Simulation summary

[GFN1-xTB (tight binding)] TiMoS4 (#187), +3% biaxial strain in the (0001) plane (remark: doubtful: it relaxed to a cell whose proportions differ from the given one's by over 8%): average volume per atom = 18.5 Å^3/atom